Simulation summary

formula, symmetry, method, result
Tl2CaO4, Fd-3m, r²SCAN, magnetization M 0.00 Bohr magnetons per atom
"Si: the Si(001) surface with 1 As, 1 P, 1 Si and 2 H added, structure ffdbc8", -, our DFT code (PBEsol), relative energy (starting structure = 0) -0.91 eV
RbBa3(N3)Te3, P2/m, r²SCAN, atomic volume 34.3 Å^3/atom
Sr incorporated into GaN, -, VASP (HSE06 on PBE+U geometries), transition level referenced to the VBM 1.078 eV; log₁₀ C_p -7.83 cm³/s; temperature of the DLTS peak 505 K; radiative capture coefficient for electrons 0.0958 10⁻¹³ cm³/s